crystal & symmetry & case & theory & remark & result \\
\hline
Co$_{2}$La$_{2}$Sn & R-3m & - & DFT (r2SCAN) & - & volume 28.9 Å³/atom \\
MgCo6GaC2 & Fm-3m & +3% uniaxial strain along [111], other dimensions held & BEEF-vdW & - & density of states within about 0.2 eV of the Fermi level 0.669 states/eV per atom; spin polarisation near the Fermi level -42.51 %; largest spin moment on one atom 0.230 μB \\
C$_{4}$H$_{10}$N$_{4}$O$_{2}$ & P2$_{1}$/c & - & rVV10 & doubtful & hole mass (harmonic mean over directions) 4.657 m_e \\
Re$_{5}$Si & Cmmm & - & DFT (PBEsol) & - & energy of formation 0.12 eV/atom \\
GeRh$_{8}$ & I4/mmm & - & DFT (r2SCAN) & - & lattice constant a 8.061 Å; lattice constant c 3.817 Å; density 11.99 g/cm³; mean distance to the nearest neighbour 2.685 Å; shortest distance from Ge to its first shell of neighbours 2.684 Å; longest distance from Ge to its first shell of neighbours 2.694 Å \\
Ga$_{2}$Ir$_{2}$Mg & P4/mbm & at 1.5 GPa & DFT (PBEsol) & - & density of states within about 0.2 eV of the Fermi level 0.247 states/eV per atom \\
Ba$_{2}$InOSr & P4/mmm & - & LAK & - & volume 33.2 Å³/atom \\
BaCa$_{2}$Cu$_{2}$In$_{2}$ & R-3m & - & DFT (PBEsol) & - & energy of formation -0.20 eV/atom \\
MoZr$_{8}$ & I4/mmm & - & SevenNet-l3i5 (machine-learned potential) & doubtful: it relaxed to a cell whose proportions differ from the given one's by over 8% & volume 22.7 Å³/atom \\
PdSe$_{3}$Si & C2/m & [100] axis strained by +2%, remaining dimensions unchanged & GW (G0W0 from r2SCAN) & - & theoretical smallest direct gap 2.355 eV \\
C$_{4}$H$_{4}$S$_{2}$ & P2$_{1}$ & - & r2SCAN+D3(BJ) & doubtful & hole mass (harmonic mean over directions) 3.571 m_e \\
Au$_{7}$V$_{5}$ & C2/m & - & DFT (PBEsol) & - & density 14.74 g/cm³; mean distance to the nearest neighbour 2.700 Å; lattice constant a 9.024 Å; lattice constant b 3.810 Å; lattice constant c 11.42 Å; β of the conventional cell 110.4 ° \\